Relaxed structures from a DFT study of N2O adsorbed on Ir(111) precovered with 9.7 O per nm²

They can include metastable forms and reference structures, such as a clean host or a free molecule. Learned potentials proposed many of the starting structures, and made any amorphous part.

A slab (Ir96N2O11), relaxed in rev-vdW-DF2 with the first 64 atoms held:
109
Lattice="10.9144 0 0 -5.4572 9.4522 0 0 0 27.5" pbc="T T F"
Ir 1.364 0.788 6
Ir 4.093 0.788 6
Ir 6.822 0.788 6
Ir 9.55 0.788 6
Ir 0 3.151 6
Ir 2.729 3.151 6
Ir 5.457 3.151 6
Ir 8.186 3.151 6
Ir -1.364 5.514 6
Ir 1.364 5.514 6
Ir 4.093 5.514 6
Ir 6.822 5.514 6
Ir -2.729 7.877 6
Ir 0 7.877 6
Ir 2.729 7.877 6
Ir 5.457 7.877 6
Ir 0 0 8.228
Ir 2.729 0 8.228
Ir 5.457 0 8.228
Ir 8.186 0 8.228
Ir -1.364 2.363 8.228
Ir 1.364 2.363 8.228
Ir 4.093 2.363 8.228
Ir 6.822 2.363 8.228
Ir -2.729 4.726 8.228
Ir 0 4.726 8.228
Ir 2.729 4.726 8.228
Ir 5.457 4.726 8.228
Ir -4.093 7.089 8.228
Ir -1.364 7.089 8.228
Ir 1.364 7.089 8.228
Ir 4.093 7.089 8.228
Ir 0 1.575 10.456
Ir 2.729 1.575 10.456
Ir 5.457 1.575 10.456
Ir 8.186 1.575 10.456
Ir -1.364 3.938 10.456
Ir 1.364 3.938 10.456
Ir 4.093 3.938 10.456
Ir 6.822 3.938 10.456
Ir -2.729 6.301 10.456
Ir 0 6.301 10.456
Ir 2.729 6.301 10.456
Ir 5.457 6.301 10.456
Ir -4.093 8.665 10.456
Ir -1.364 8.665 10.456
Ir 1.364 8.665 10.456
Ir 4.093 8.665 10.456
Ir 1.364 0.788 12.684
Ir 4.093 0.788 12.684
Ir 6.822 0.788 12.684
Ir 9.55 0.788 12.684
Ir 0 3.151 12.684
Ir 2.729 3.151 12.684
Ir 5.457 3.151 12.684
Ir 8.186 3.151 12.684
Ir -1.364 5.514 12.684
Ir 1.364 5.514 12.684
Ir 4.093 5.514 12.684
Ir 6.822 5.514 12.684
Ir -2.729 7.877 12.684
Ir 0 7.877 12.684
Ir 2.729 7.877 12.684
Ir 5.457 7.877 12.684
Ir 2.733 0.016 14.884
Ir 8.187 0.019 14.882
Ir 9.552 2.342 14.908
Ir 1.379 2.358 14.883
Ir 4.095 2.36 14.938
Ir 6.805 2.371 14.905
Ir -2.702 4.738 14.901
Ir 0.003 4.713 14.928
Ir 2.705 4.741 14.915
Ir 5.458 4.702 14.9
Ir -1.371 7.096 14.933
Ir 1.377 7.096 14.93
Ir 4.112 7.079 14.88
Ir 6.808 7.095 14.907
Ir -5.455 9.45 14.934
Ir 0.002 9.422 14.908
Ir 6.774 3.904 17.141
Ir -1.358 3.976 17.128
Ir -2.698 6.265 17.129
Ir 5.459 6.343 17.15
Ir 4.106 8.665 17.116
Ir -0.067 1.522 17.186
Ir 8.231 1.543 17.152
Ir 5.473 1.62 17.151
Ir 4.14 3.929 17.15
Ir 1.369 3.978 17.154
Ir 0.002 6.3 17.178
Ir 2.708 6.305 17.151
Ir -4.16 8.613 17.183
Ir -1.329 8.639 17.155
Ir 1.359 8.63 17.152
Ir 2.698 1.55 17.252
O 6.834 0.776 18.426
O -0.018 3.167 18.429
O 2.743 3.217 18.448
O 8.194 3.158 18.419
O 4.097 5.524 18.433
O 6.83 5.499 18.428
O -2.711 7.832 18.427
O 1.284 0.73 18.478
O 4.164 0.757 18.451
O 2.77 7.895 18.457
N 0 6.29 19.212
N -0.027 6.288 20.348
O -0.05 6.284 21.53

A slab (Ir96N2O11), relaxed in rev-vdW-DF2 with the first 64 atoms held:
109
Lattice="10.9144 0 0 -5.4572 9.4522 0 0 0 27.5" pbc="T T F"
Ir 1.364 0.788 6
Ir 4.093 0.788 6
Ir 6.822 0.788 6
Ir 9.55 0.788 6
Ir 0 3.151 6
Ir 2.729 3.151 6
Ir 5.457 3.151 6
Ir 8.186 3.151 6
Ir -1.364 5.514 6
Ir 1.364 5.514 6
Ir 4.093 5.514 6
Ir 6.822 5.514 6
Ir -2.729 7.877 6
Ir 0 7.877 6
Ir 2.729 7.877 6
Ir 5.457 7.877 6
Ir 0 0 8.228
Ir 2.729 0 8.228
Ir 5.457 0 8.228
Ir 8.186 0 8.228
Ir -1.364 2.363 8.228
Ir 1.364 2.363 8.228
Ir 4.093 2.363 8.228
Ir 6.822 2.363 8.228
Ir -2.729 4.726 8.228
Ir 0 4.726 8.228
Ir 2.729 4.726 8.228
Ir 5.457 4.726 8.228
Ir -4.093 7.089 8.228
Ir -1.364 7.089 8.228
Ir 1.364 7.089 8.228
Ir 4.093 7.089 8.228
Ir 0 1.575 10.456
Ir 2.729 1.575 10.456
Ir 5.457 1.575 10.456
Ir 8.186 1.575 10.456
Ir -1.364 3.938 10.456
Ir 1.364 3.938 10.456
Ir 4.093 3.938 10.456
Ir 6.822 3.938 10.456
Ir -2.729 6.301 10.456
Ir 0 6.301 10.456
Ir 2.729 6.301 10.456
Ir 5.457 6.301 10.456
Ir -4.093 8.665 10.456
Ir -1.364 8.665 10.456
Ir 1.364 8.665 10.456
Ir 4.093 8.665 10.456
Ir 1.364 0.788 12.684
Ir 4.093 0.788 12.684
Ir 6.822 0.788 12.684
Ir 9.55 0.788 12.684
Ir 0 3.151 12.684
Ir 2.729 3.151 12.684
Ir 5.457 3.151 12.684
Ir 8.186 3.151 12.684
Ir -1.364 5.514 12.684
Ir 1.364 5.514 12.684
Ir 4.093 5.514 12.684
Ir 6.822 5.514 12.684
Ir -2.729 7.877 12.684
Ir 0 7.877 12.684
Ir 2.729 7.877 12.684
Ir 5.457 7.877 12.684
Ir 0.001 0.001 14.845
Ir -2.727 4.726 14.847
Ir 5.457 0.002 14.858
Ir 1.368 2.36 14.92
Ir 4.112 2.375 14.914
Ir 6.819 2.361 14.943
Ir 9.538 2.356 14.884
Ir 0.004 4.719 14.924
Ir 2.728 4.729 14.859
Ir 5.456 4.72 14.948
Ir -1.36 7.085 14.92
Ir 1.383 7.101 14.915
Ir 4.091 7.087 14.943
Ir 6.81 7.081 14.882
Ir -2.724 9.445 14.922
Ir 2.727 9.445 14.948
Ir 2.634 1.515 17.145
Ir 0.026 1.574 17.105
Ir -1.346 3.951 17.108
Ir -0.095 6.241 17.149
Ir -2.703 6.301 17.105
Ir -4.075 8.677 17.099
Ir 5.441 1.599 17.198
Ir 8.208 1.587 17.211
Ir 1.293 3.877 17.174
Ir 4.106 3.894 17.201
Ir 6.811 3.924 17.189
Ir 2.713 6.325 17.198
Ir 5.48 6.314 17.209
Ir -1.434 8.603 17.17
Ir 1.378 8.62 17.201
Ir 4.083 8.65 17.189
O 4.027 0.755 18.42
O 9.648 0.816 18.443
O 2.681 3.09 18.434
O 1.301 5.483 18.418
O 6.919 5.543 18.443
O -0.048 7.818 18.434
O 6.803 0.764 18.46
O 8.263 3.218 18.451
O 4.076 5.49 18.459
O 5.537 7.945 18.452
O 1.53 0.609 20.623
N -3.339 9.028 20.646
N -2.779 8.04 20.654

A slab (Ir96N2O11), relaxed in rev-vdW-DF2 with the first 64 atoms held:
109
Lattice="10.9144 0 0 -5.4572 9.4522 0 0 0 27.5" pbc="T T F"
Ir 1.364 0.788 6
Ir 4.093 0.788 6
Ir 6.822 0.788 6
Ir 9.55 0.788 6
Ir 0 3.151 6
Ir 2.729 3.151 6
Ir 5.457 3.151 6
Ir 8.186 3.151 6
Ir -1.364 5.514 6
Ir 1.364 5.514 6
Ir 4.093 5.514 6
Ir 6.822 5.514 6
Ir -2.729 7.877 6
Ir 0 7.877 6
Ir 2.729 7.877 6
Ir 5.457 7.877 6
Ir 0 0 8.228
Ir 2.729 0 8.228
Ir 5.457 0 8.228
Ir 8.186 0 8.228
Ir -1.364 2.363 8.228
Ir 1.364 2.363 8.228
Ir 4.093 2.363 8.228
Ir 6.822 2.363 8.228
Ir -2.729 4.726 8.228
Ir 0 4.726 8.228
Ir 2.729 4.726 8.228
Ir 5.457 4.726 8.228
Ir -4.093 7.089 8.228
Ir -1.364 7.089 8.228
Ir 1.364 7.089 8.228
Ir 4.093 7.089 8.228
Ir 0 1.575 10.456
Ir 2.729 1.575 10.456
Ir 5.457 1.575 10.456
Ir 8.186 1.575 10.456
Ir -1.364 3.938 10.456
Ir 1.364 3.938 10.456
Ir 4.093 3.938 10.456
Ir 6.822 3.938 10.456
Ir -2.729 6.301 10.456
Ir 0 6.301 10.456
Ir 2.729 6.301 10.456
Ir 5.457 6.301 10.456
Ir -4.093 8.665 10.456
Ir -1.364 8.665 10.456
Ir 1.364 8.665 10.456
Ir 4.093 8.665 10.456
Ir 1.364 0.788 12.684
Ir 4.093 0.788 12.684
Ir 6.822 0.788 12.684
Ir 9.55 0.788 12.684
Ir 0 3.151 12.684
Ir 2.729 3.151 12.684
Ir 5.457 3.151 12.684
Ir 8.186 3.151 12.684
Ir -1.364 5.514 12.684
Ir 1.364 5.514 12.684
Ir 4.093 5.514 12.684
Ir 6.822 5.514 12.684
Ir -2.729 7.877 12.684
Ir 0 7.877 12.684
Ir 2.729 7.877 12.684
Ir 5.457 7.877 12.684
Ir 0.001 0.001 14.845
Ir -2.727 4.726 14.847
Ir 5.457 0.002 14.858
Ir 1.368 2.359 14.92
Ir 4.112 2.375 14.915
Ir 6.819 2.361 14.943
Ir 9.538 2.356 14.884
Ir 0.004 4.719 14.924
Ir 2.728 4.728 14.859
Ir 5.455 4.72 14.948
Ir -1.36 7.085 14.919
Ir 1.383 7.101 14.915
Ir 4.091 7.087 14.943
Ir 6.81 7.081 14.883
Ir -2.724 9.445 14.922
Ir 2.727 9.445 14.948
Ir 2.634 1.515 17.146
Ir 0.026 1.574 17.105
Ir -1.346 3.951 17.108
Ir -0.095 6.241 17.149
Ir -2.703 6.301 17.105
Ir -4.075 8.677 17.1
Ir 5.441 1.598 17.198
Ir 8.208 1.587 17.211
Ir 1.293 3.877 17.174
Ir 4.106 3.893 17.201
Ir 6.81 3.924 17.189
Ir 2.713 6.325 17.198
Ir 5.48 6.314 17.209
Ir -1.434 8.603 17.169
Ir 1.378 8.62 17.201
Ir 4.083 8.65 17.189
O 4.028 0.755 18.42
O 9.649 0.816 18.444
O 2.681 3.09 18.435
O 1.301 5.483 18.418
O 6.919 5.542 18.443
O -0.048 7.818 18.434
O 6.803 0.764 18.46
O 8.263 3.218 18.451
O 4.076 5.49 18.459
O 5.537 7.945 18.452
O 1.6 0.481 20.635
N -2.708 7.912 20.642
N -3.269 8.899 20.646

A slab (Ir96N2O11), relaxed in rev-vdW-DF2 with the first 64 atoms held:
109
Lattice="10.9144 0 0 -5.4572 9.4522 0 0 0 27.5" pbc="T T F"
Ir 1.364 0.788 6
Ir 4.093 0.788 6
Ir 6.822 0.788 6
Ir 9.55 0.788 6
Ir 0 3.151 6
Ir 2.729 3.151 6
Ir 5.457 3.151 6
Ir 8.186 3.151 6
Ir -1.364 5.514 6
Ir 1.364 5.514 6
Ir 4.093 5.514 6
Ir 6.822 5.514 6
Ir -2.729 7.877 6
Ir 0 7.877 6
Ir 2.729 7.877 6
Ir 5.457 7.877 6
Ir 0 0 8.228
Ir 2.729 0 8.228
Ir 5.457 0 8.228
Ir 8.186 0 8.228
Ir -1.364 2.363 8.228
Ir 1.364 2.363 8.228
Ir 4.093 2.363 8.228
Ir 6.822 2.363 8.228
Ir -2.729 4.726 8.228
Ir 0 4.726 8.228
Ir 2.729 4.726 8.228
Ir 5.457 4.726 8.228
Ir -4.093 7.089 8.228
Ir -1.364 7.089 8.228
Ir 1.364 7.089 8.228
Ir 4.093 7.089 8.228
Ir 0 1.575 10.456
Ir 2.729 1.575 10.456
Ir 5.457 1.575 10.456
Ir 8.186 1.575 10.456
Ir -1.364 3.938 10.456
Ir 1.364 3.938 10.456
Ir 4.093 3.938 10.456
Ir 6.822 3.938 10.456
Ir -2.729 6.301 10.456
Ir 0 6.301 10.456
Ir 2.729 6.301 10.456
Ir 5.457 6.301 10.456
Ir -4.093 8.665 10.456
Ir -1.364 8.665 10.456
Ir 1.364 8.665 10.456
Ir 4.093 8.665 10.456
Ir 1.364 0.788 12.684
Ir 4.093 0.788 12.684
Ir 6.822 0.788 12.684
Ir 9.55 0.788 12.684
Ir 0 3.151 12.684
Ir 2.729 3.151 12.684
Ir 5.457 3.151 12.684
Ir 8.186 3.151 12.684
Ir -1.364 5.514 12.684
Ir 1.364 5.514 12.684
Ir 4.093 5.514 12.684
Ir 6.822 5.514 12.684
Ir -2.729 7.877 12.684
Ir 0 7.877 12.684
Ir 2.729 7.877 12.684
Ir 5.457 7.877 12.684
Ir 0.002 0 14.847
Ir -2.727 4.727 14.846
Ir 5.457 0.002 14.858
Ir 1.368 2.359 14.92
Ir 4.111 2.375 14.914
Ir 6.819 2.361 14.942
Ir 9.538 2.356 14.884
Ir 0.004 4.719 14.924
Ir 2.728 4.728 14.859
Ir 5.456 4.719 14.947
Ir -1.36 7.085 14.92
Ir 1.383 7.101 14.914
Ir 4.091 7.087 14.943
Ir 6.809 7.082 14.884
Ir -2.725 9.445 14.923
Ir 2.727 9.445 14.948
Ir 2.634 1.514 17.149
Ir 0.026 1.574 17.105
Ir -1.345 3.952 17.107
Ir -0.095 6.241 17.148
Ir -2.703 6.3 17.104
Ir -4.075 8.677 17.108
Ir 5.439 1.599 17.193
Ir 8.21 1.587 17.207
Ir 1.294 3.877 17.174
Ir 4.107 3.894 17.201
Ir 6.81 3.924 17.184
Ir 2.713 6.324 17.198
Ir 5.479 6.312 17.211
Ir -1.436 8.603 17.173
Ir 1.377 8.617 17.2
Ir 4.081 8.65 17.189
O 4.031 0.757 18.419
O 9.648 0.817 18.444
O 2.682 3.091 18.434
O 1.301 5.483 18.418
O 6.921 5.541 18.443
O -0.048 7.817 18.436
O 6.802 0.764 18.456
O 8.262 3.219 18.45
O 4.075 5.489 18.459
O 5.534 7.944 18.45
N 5.721 3.017 20.551
N 6.64 2.485 20.958
O 7.601 1.929 21.378

A slab (Ir96N2O11), relaxed in rev-vdW-DF2 with the first 64 atoms held:
109
Lattice="10.9144 0 0 -5.4572 9.4522 0 0 0 27.5" pbc="T T F"
Ir 1.364 0.788 6
Ir 4.093 0.788 6
Ir 6.822 0.788 6
Ir 9.55 0.788 6
Ir 0 3.151 6
Ir 2.729 3.151 6
Ir 5.457 3.151 6
Ir 8.186 3.151 6
Ir -1.364 5.514 6
Ir 1.364 5.514 6
Ir 4.093 5.514 6
Ir 6.822 5.514 6
Ir -2.729 7.877 6
Ir 0 7.877 6
Ir 2.729 7.877 6
Ir 5.457 7.877 6
Ir 0 0 8.228
Ir 2.729 0 8.228
Ir 5.457 0 8.228
Ir 8.186 0 8.228
Ir -1.364 2.363 8.228
Ir 1.364 2.363 8.228
Ir 4.093 2.363 8.228
Ir 6.822 2.363 8.228
Ir -2.729 4.726 8.228
Ir 0 4.726 8.228
Ir 2.729 4.726 8.228
Ir 5.457 4.726 8.228
Ir -4.093 7.089 8.228
Ir -1.364 7.089 8.228
Ir 1.364 7.089 8.228
Ir 4.093 7.089 8.228
Ir 0 1.575 10.456
Ir 2.729 1.575 10.456
Ir 5.457 1.575 10.456
Ir 8.186 1.575 10.456
Ir -1.364 3.938 10.456
Ir 1.364 3.938 10.456
Ir 4.093 3.938 10.456
Ir 6.822 3.938 10.456
Ir -2.729 6.301 10.456
Ir 0 6.301 10.456
Ir 2.729 6.301 10.456
Ir 5.457 6.301 10.456
Ir -4.093 8.665 10.456
Ir -1.364 8.665 10.456
Ir 1.364 8.665 10.456
Ir 4.093 8.665 10.456
Ir 1.364 0.788 12.684
Ir 4.093 0.788 12.684
Ir 6.822 0.788 12.684
Ir 9.55 0.788 12.684
Ir 0 3.151 12.684
Ir 2.729 3.151 12.684
Ir 5.457 3.151 12.684
Ir 8.186 3.151 12.684
Ir -1.364 5.514 12.684
Ir 1.364 5.514 12.684
Ir 4.093 5.514 12.684
Ir 6.822 5.514 12.684
Ir -2.729 7.877 12.684
Ir 0 7.877 12.684
Ir 2.729 7.877 12.684
Ir 5.457 7.877 12.684
Ir 2.742 0.002 14.918
Ir 5.467 0.013 14.909
Ir 1.366 2.36 14.914
Ir 4.108 2.369 14.911
Ir 6.841 2.374 14.912
Ir 9.541 2.367 14.904
Ir 0.004 4.74 14.884
Ir 2.732 4.714 14.93
Ir 5.457 4.725 14.854
Ir 8.185 4.7 14.912
Ir -1.373 7.074 14.908
Ir 1.366 7.086 14.932
Ir 4.102 7.089 14.926
Ir 6.823 7.075 14.924
Ir -5.453 9.449 14.922
Ir 2.718 9.44 14.883
Ir 2.73 1.51 17.137
Ir 0.037 1.551 17.119
Ir 5.4 1.563 17.148
Ir -2.749 6.345 17.149
Ir -4.058 8.675 17.11
Ir -1.397 8.673 17.082
Ir 8.208 1.632 17.185
Ir -1.407 3.886 17.187
Ir 1.393 3.853 17.158
Ir 4.077 3.857 17.169
Ir 6.849 3.913 17.211
Ir -0.041 6.292 17.212
Ir 2.752 6.288 17.164
Ir 5.511 6.339 17.167
Ir 1.349 8.698 17.214
Ir 4.17 8.671 17.157
O 6.802 0.848 18.438
O 9.629 0.773 18.443
O 0.047 3.084 18.447
O 1.395 5.446 18.405
O -1.428 5.496 18.441
O 4.131 5.484 18.396
O 2.797 7.88 18.413
O 5.415 3.101 18.467
O 6.838 5.56 18.463
O -0.138 7.952 18.471
N 2.602 1.288 19.174
O -4.005 8.791 19.203
N 2.059 0.381 19.743

A slab (Ir96N2O11), relaxed in rev-vdW-DF2 with the first 64 atoms held:
109
Lattice="10.9144 0 0 -5.4572 9.4522 0 0 0 27.5" pbc="T T F"
Ir 1.364 0.788 6
Ir 4.093 0.788 6
Ir 6.822 0.788 6
Ir 9.55 0.788 6
Ir 0 3.151 6
Ir 2.729 3.151 6
Ir 5.457 3.151 6
Ir 8.186 3.151 6
Ir -1.364 5.514 6
Ir 1.364 5.514 6
Ir 4.093 5.514 6
Ir 6.822 5.514 6
Ir -2.729 7.877 6
Ir 0 7.877 6
Ir 2.729 7.877 6
Ir 5.457 7.877 6
Ir 0 0 8.228
Ir 2.729 0 8.228
Ir 5.457 0 8.228
Ir 8.186 0 8.228
Ir -1.364 2.363 8.228
Ir 1.364 2.363 8.228
Ir 4.093 2.363 8.228
Ir 6.822 2.363 8.228
Ir -2.729 4.726 8.228
Ir 0 4.726 8.228
Ir 2.729 4.726 8.228
Ir 5.457 4.726 8.228
Ir -4.093 7.089 8.228
Ir -1.364 7.089 8.228
Ir 1.364 7.089 8.228
Ir 4.093 7.089 8.228
Ir 0 1.575 10.456
Ir 2.729 1.575 10.456
Ir 5.457 1.575 10.456
Ir 8.186 1.575 10.456
Ir -1.364 3.938 10.456
Ir 1.364 3.938 10.456
Ir 4.093 3.938 10.456
Ir 6.822 3.938 10.456
Ir -2.729 6.301 10.456
Ir 0 6.301 10.456
Ir 2.729 6.301 10.456
Ir 5.457 6.301 10.456
Ir -4.093 8.664 10.456
Ir -1.364 8.664 10.456
Ir 1.364 8.664 10.456
Ir 4.093 8.664 10.456
Ir 1.364 0.788 12.684
Ir 4.093 0.788 12.684
Ir 6.822 0.788 12.684
Ir 9.55 0.788 12.684
Ir 0 3.151 12.684
Ir 2.729 3.151 12.684
Ir 5.457 3.151 12.684
Ir 8.186 3.151 12.684
Ir -1.364 5.514 12.684
Ir 1.364 5.514 12.684
Ir 4.093 5.514 12.684
Ir 6.822 5.514 12.684
Ir -2.729 7.877 12.684
Ir 0 7.877 12.684
Ir 2.729 7.877 12.684
Ir 5.457 7.877 12.684
Ir 0.001 0.001 14.846
Ir -2.727 4.727 14.847
Ir 5.457 0.002 14.859
Ir 1.368 2.36 14.92
Ir 4.112 2.376 14.915
Ir 6.819 2.361 14.944
Ir 9.538 2.356 14.884
Ir 0.004 4.719 14.924
Ir 2.728 4.729 14.859
Ir 5.456 4.72 14.948
Ir -1.36 7.085 14.92
Ir 1.383 7.101 14.915
Ir 4.091 7.087 14.943
Ir 6.81 7.081 14.883
Ir -2.724 9.445 14.922
Ir 2.727 9.445 14.948
Ir 2.634 1.516 17.146
Ir 0.026 1.574 17.105
Ir -1.346 3.951 17.108
Ir -0.095 6.241 17.149
Ir -2.703 6.301 17.105
Ir -4.075 8.677 17.1
Ir 5.441 1.599 17.199
Ir 8.208 1.587 17.211
Ir 1.293 3.877 17.174
Ir 4.106 3.894 17.201
Ir 6.811 3.924 17.19
Ir 2.713 6.325 17.198
Ir 5.48 6.314 17.21
Ir -1.434 8.603 17.17
Ir 1.378 8.62 17.201
Ir 4.083 8.65 17.19
O 4.027 0.755 18.42
O 9.649 0.816 18.444
O 2.681 3.09 18.435
O 1.301 5.483 18.418
O 6.919 5.543 18.444
O -0.048 7.818 18.435
O 6.803 0.764 18.46
O 8.263 3.218 18.451
O 4.076 5.49 18.46
O 5.537 7.945 18.452
O 1.537 0.561 20.642
N -2.76 7.999 20.647
N -3.326 8.983 20.652

A slab (Ir96N2O11), relaxed in rev-vdW-DF2 with the first 64 atoms held:
109
Lattice="10.9144 0 0 -5.4572 9.4522 0 0 0 30" pbc="T T F"
Ir 1.364 0.788 6
Ir 4.093 0.788 6
Ir 6.822 0.788 6
Ir 9.55 0.788 6
Ir 0 3.151 6
Ir 2.729 3.151 6
Ir 5.457 3.151 6
Ir 8.186 3.151 6
Ir -1.364 5.514 6
Ir 1.364 5.514 6
Ir 4.093 5.514 6
Ir 6.822 5.514 6
Ir -2.729 7.877 6
Ir 0 7.877 6
Ir 2.729 7.877 6
Ir 5.457 7.877 6
Ir 0 0 8.228
Ir 2.729 0 8.228
Ir 5.457 0 8.228
Ir 8.186 0 8.228
Ir -1.364 2.363 8.228
Ir 1.364 2.363 8.228
Ir 4.093 2.363 8.228
Ir 6.822 2.363 8.228
Ir -2.729 4.726 8.228
Ir 0 4.726 8.228
Ir 2.729 4.726 8.228
Ir 5.457 4.726 8.228
Ir -4.093 7.089 8.228
Ir -1.364 7.089 8.228
Ir 1.364 7.089 8.228
Ir 4.093 7.089 8.228
Ir 0 1.575 10.456
Ir 2.729 1.575 10.456
Ir 5.457 1.575 10.456
Ir 8.186 1.575 10.456
Ir -1.364 3.938 10.456
Ir 1.364 3.938 10.456
Ir 4.093 3.938 10.456
Ir 6.822 3.938 10.456
Ir -2.729 6.301 10.456
Ir 0 6.301 10.456
Ir 2.729 6.301 10.456
Ir 5.457 6.301 10.456
Ir -4.093 8.665 10.456
Ir -1.364 8.665 10.456
Ir 1.364 8.665 10.456
Ir 4.093 8.665 10.456
Ir 1.364 0.788 12.684
Ir 4.093 0.788 12.684
Ir 6.822 0.788 12.684
Ir 9.55 0.788 12.684
Ir 0 3.151 12.684
Ir 2.729 3.151 12.684
Ir 5.457 3.151 12.684
Ir 8.186 3.151 12.684
Ir -1.364 5.514 12.684
Ir 1.364 5.514 12.684
Ir 4.093 5.514 12.684
Ir 6.822 5.514 12.684
Ir -2.729 7.877 12.684
Ir 0 7.877 12.684
Ir 2.729 7.877 12.684
Ir 5.457 7.877 12.684
Ir 2.731 0.018 14.888
Ir 8.189 0.021 14.887
Ir 9.551 2.34 14.912
Ir 1.378 2.358 14.89
Ir 4.096 2.36 14.937
Ir 6.807 2.37 14.905
Ir -2.705 4.736 14.907
Ir 0.001 4.707 14.913
Ir 2.709 4.74 14.919
Ir 5.457 4.702 14.901
Ir -1.376 7.1 14.918
Ir 1.386 7.103 14.916
Ir 4.113 7.082 14.883
Ir 6.807 7.095 14.91
Ir -5.453 9.45 14.936
Ir 0.002 9.428 14.909
Ir 6.778 3.904 17.142
Ir -1.342 3.992 17.148
Ir -2.674 6.276 17.145
Ir 0.007 6.302 17.075
Ir 5.455 6.35 17.148
Ir 4.106 8.668 17.115
Ir -0.068 1.531 17.189
Ir 2.693 1.547 17.248
Ir 8.232 1.543 17.151
Ir 5.474 1.614 17.153
Ir 4.141 3.926 17.151
Ir 1.351 4.002 17.178
Ir 2.686 6.306 17.17
Ir -4.152 8.61 17.186
Ir -1.319 8.614 17.179
Ir 1.351 8.609 17.179
O 4.161 0.752 18.445
O 6.834 0.77 18.426
O -0.02 3.165 18.446
O 2.738 3.218 18.443
O 8.198 3.163 18.417
O 4.091 5.525 18.428
O 6.835 5.503 18.416
O -2.716 7.832 18.446
O 1.284 0.73 18.474
O 2.78 7.9 18.466
N -0.039 6.194 20.228
N 0.084 6.021 21.345
O 0.214 5.851 22.511

A slab (Ir96N2O11), relaxed in rev-vdW-DF2 with the first 64 atoms held:
109
Lattice="10.9144 0 0 -5.4572 9.4522 0 0 0 30" pbc="T T F"
Ir 1.364 0.788 6
Ir 4.093 0.788 6
Ir 6.822 0.788 6
Ir 9.55 0.788 6
Ir 0 3.151 6
Ir 2.729 3.151 6
Ir 5.457 3.151 6
Ir 8.186 3.151 6
Ir -1.364 5.514 6
Ir 1.364 5.514 6
Ir 4.093 5.514 6
Ir 6.822 5.514 6
Ir -2.729 7.877 6
Ir 0 7.877 6
Ir 2.729 7.877 6
Ir 5.457 7.877 6
Ir 0 0 8.228
Ir 2.729 0 8.228
Ir 5.457 0 8.228
Ir 8.186 0 8.228
Ir -1.364 2.363 8.228
Ir 1.364 2.363 8.228
Ir 4.093 2.363 8.228
Ir 6.822 2.363 8.228
Ir -2.729 4.726 8.228
Ir 0 4.726 8.228
Ir 2.729 4.726 8.228
Ir 5.457 4.726 8.228
Ir -4.093 7.089 8.228
Ir -1.364 7.089 8.228
Ir 1.364 7.089 8.228
Ir 4.093 7.089 8.228
Ir 0 1.575 10.456
Ir 2.729 1.575 10.456
Ir 5.457 1.575 10.456
Ir 8.186 1.575 10.456
Ir -1.364 3.938 10.456
Ir 1.364 3.938 10.456
Ir 4.093 3.938 10.456
Ir 6.822 3.938 10.456
Ir -2.729 6.301 10.456
Ir 0 6.301 10.456
Ir 2.729 6.301 10.456
Ir 5.457 6.301 10.456
Ir -4.093 8.665 10.456
Ir -1.364 8.665 10.456
Ir 1.364 8.665 10.456
Ir 4.093 8.665 10.456
Ir 1.364 0.788 12.684
Ir 4.093 0.788 12.684
Ir 6.822 0.788 12.684
Ir 9.55 0.788 12.684
Ir 0 3.151 12.684
Ir 2.729 3.151 12.684
Ir 5.457 3.151 12.684
Ir 8.186 3.151 12.684
Ir -1.364 5.514 12.684
Ir 1.364 5.514 12.684
Ir 4.093 5.514 12.684
Ir 6.822 5.514 12.684
Ir -2.729 7.877 12.684
Ir 0 7.877 12.684
Ir 2.729 7.877 12.684
Ir 5.457 7.877 12.684
Ir 8.185 0.016 14.889
Ir 1.372 2.342 14.909
Ir 9.553 2.345 14.908
Ir 4.095 2.361 14.919
Ir 6.822 2.362 14.934
Ir -2.708 4.736 14.914
Ir -0.012 4.723 14.88
Ir 2.717 4.735 14.903
Ir 5.476 4.712 14.884
Ir -1.38 7.103 14.918
Ir 1.384 7.098 14.912
Ir 4.115 7.1 14.903
Ir 6.801 7.096 14.919
Ir 0.002 9.426 14.916
Ir -2.731 9.45 14.86
Ir -5.454 9.449 14.957
Ir 5.408 1.656 17.147
Ir 4.069 3.926 17.081
Ir 6.79 3.918 17.15
Ir 1.378 3.985 17.081
Ir 0.003 6.308 17.073
Ir 0.034 1.624 17.215
Ir 2.767 1.632 17.186
Ir 8.212 1.569 17.202
Ir -1.312 4.041 17.168
Ir 2.662 6.239 17.161
Ir -2.674 6.286 17.16
Ir 5.431 6.318 17.171
Ir -4.105 8.606 17.204
Ir -1.329 8.641 17.197
Ir 1.33 8.589 17.175
Ir 4.131 8.582 17.189
O 9.58 0.732 18.43
O 1.421 0.793 18.429
O 6.752 0.776 18.384
O 8.205 3.223 18.436
O 4.044 5.419 18.448
O 6.814 5.501 18.419
O 4.117 0.816 18.465
O 0.092 3.28 18.473
O -2.692 7.83 18.473
O 2.709 7.798 18.462
N 0.017 6.27 20.255
N 0.239 5.957 21.325
O 0.463 5.635 22.445
